Calculated properties

monoclinic GeSbTe₃ [P2₁/m], isolated sheet, 1L by rVV10 -> work function φ 5.09 eV